Calculated properties

Crystal & Symmetry & Case & Functional & Theoretical direct band gap [eV] \\
\hline
CdPo & F4̄3m & (110) face, thickness t = 7.1 Å & TASK & 1.821 \\